Simulation summary

* ordered Ta0.75Nb1.25N3 (space group Pm): r²SCAN+SOC (remark: doubtful: it includes the strain energy of another functional's geometry) mixing energy relative to Ta2N3 and Nb2N3 in the Pnma structure -7.838 meV per atom